{"formula": "(11-20) Y2In surface", "sg": "P6_3/mmc, No. 194", "xc": "r2SCAN", "surface energy per unit area [J/m²]": 0.94}
{"formula": "chalcopyrite ZnSiP2", "sg": "I-42d", "case": "(102) surface", "xc": "r2SCAN+rVV10", "surface energy per unit area [J/m²]": 1.16}
{"formula": "(101) Ti3TaN2 surface", "sg": "P2_1/m, No. 11", "xc": "r2SCAN", "surface energy per unit area [J/m²]": 2.55}
{"formula": "(001) MgCoAl4 surface", "sg": "Pmma, No. 51", "case": "NSP calculation", "xc": "r2SCAN", "surface energy per unit area [J/m²]": 1.30}
{"formula": "(102) La3NS3 surface", "sg": "Pnma, No. 62", "xc": "r2SCAN+D4", "surface energy per unit area [J/m²]": 0.73}
{"formula": "(011) K3As2Te4 surface", "sg": "P2_1/c, No. 14", "xc": "r2SCAN", "surface energy per unit area [J/m²]": 0.17}
{"formula": "(310) ordered Hg0.75Cd0.25Te surface", "sg": "P-43m, No. 215", "xc": "r2SCAN", "surface energy per unit area [J/m²]": 0.24}
{"formula": "(10-10) Hf9W4Co surface", "sg": "P6_3/mmc, No. 194", "case": "NSP calculation", "xc": "r2SCAN", "surface energy per unit area [J/m²]": 2.28}
{"formula": "(01-12) Zr8Ga4CN3 surface", "sg": "P-3m1, No. 164", "xc": "r2SCAN", "surface energy per unit area [J/m²]": 1.74}
{"formula": "(5-3-22) Li12Ag6In surface", "sg": "R-3, No. 148", "xc": "r2SCAN", "surface energy per unit area [J/m²]": 0.65}
{"formula": "larnite (Ca2SiO4)", "case": "(001)-oriented surface", "xc": "r2SCAN", "surface energy per unit area [J/m²]": 0.98}
{"formula": "(20-3) Gd8CoAl7O24 surface", "sg": "P-1, No. 2", "xc": "r2SCAN", "surface energy per unit area [J/m²]": 1.59}
{"formula": "(111) In4SnS4 surface", "sg": "Pa-3, No. 205", "xc": "r2SCAN", "remark": "perhaps lowered by a distortion", "surface energy per unit area [J/m²]": 0.61}
{"formula": "(111) Li2PdGa surface", "sg": "F-43m, No. 216", "xc": "r2SCAN", "surface energy per unit area [J/m²]": 0.77}
{"formula": "(110) inverse perovskite Sc3AlN surface", "xc": "r2SCAN+rVV10", "surface energy per unit area [J/m²]": 2.11}
{"formula": "(150) LaCu surface", "sg": "Cmcm, No. 63", "xc": "r2SCAN", "surface energy per unit area [J/m²]": 0.87}
{"formula": "ZrNb5C6", "sg": "C2/m", "case": "(10-1) surface", "xc": "r2SCAN", "surface energy per unit area [J/m²]": 1.60}
{"formula": "(001) anti-Ruddlesden-Popper Ba4Bi2O surface", "xc": "r2SCAN+rVV10", "surface energy per unit area [J/m²]": 0.40}
{"formula": "(021) Y3Ge4 surface", "sg": "Cmcm, No. 63", "xc": "r2SCAN", "surface energy per unit area [J/m²]": 1.02}
{"formula": "(11-21) ScAgSn surface", "sg": "P-62m, No. 189", "xc": "r2SCAN", "surface energy per unit area [J/m²]": 1.09}
{"formula": "(10-11) C40 VSi2 surface", "xc": "r2SCAN", "surface energy per unit area [J/m²]": 2.14}
{"formula": "(107) SrY2O2 surface", "sg": "I4/mmm, No. 139", "xc": "r2SCAN+rVV10", "surface energy per unit area [J/m²]": 0.82}
{"formula": "(01-2) TeSe3O surface", "sg": "P1, No. 1", "xc": "r2SCAN+rVV10", "remark": "may be polar", "surface energy per unit area [J/m²]": 0.37}
{"formula": "(001) Ti8Sb surface", "sg": "I4/mmm, No. 139", "xc": "r2SCAN", "surface energy per unit area [J/m²]": 1.72}
{"formula": "(100) CuCdAlS3 surface", "sg": "C222_1, No. 20", "xc": "r2SCAN", "surface energy per unit area [J/m²]": 0.51}
{"formula": "(150) ScSF surface", "sg": "Cmcm, No. 63", "xc": "r2SCAN", "surface energy per unit area [J/m²]": 0.49}
{"formula": "(310) BaPt2Zn9 surface", "sg": "I4_1/amd, No. 141", "xc": "r2SCAN", "surface energy per unit area [J/m²]": 1.02}
{"formula": "(0001) ZrPdZn surface", "sg": "P6_3/mmc, No. 194", "xc": "r2SCAN", "surface energy per unit area [J/m²]": 1.55}
{"formula": "ThMgPb", "sg": "I4/mmm", "case": "(114) surface", "xc": "r2SCAN", "surface energy per unit area [J/m²]": 1.07}
{"formula": "(11-20) ordered InSe0.5S0.5 surface", "sg": "P3m1, No. 156", "xc": "r2SCAN+rVV10", "remark": "perhaps lowered by a distortion", "surface energy per unit area [J/m²]": 0.36}
{"formula": "(21-30) Zr3Ti2Ga3 surface", "sg": "P6_3/mcm, No. 193", "xc": "r2SCAN", "surface energy per unit area [J/m²]": 2.02}
{"formula": "MgAl5", "sg": "P6/mmm", "case": "(11-20) surface", "xc": "r2SCAN+rVV10", "surface energy per unit area [J/m²]": 0.75}